With r²SCAN+rVV10 on r²SCAN geometries, we obtain for cleavage through a sheet of W on Ir sites in the (111) plane of Ir (space group Fm-3m) (3.91 W per nm² or 1 per 4 primitive cells of the plane, neutral cell, cut between atomic planes 2.22 Å apart) (remark: not checked against measurements) a change in the rigid work of separation per W atom (from the pure crystal's) of 0.59 eV, a peak traction (in rigid separation, estimated at r2SCAN's peak opening) of 47.1 GPa and a relative change in the peak traction (from the pure crystal's, estimated at r2SCAN's peak opening) of 4.6 %.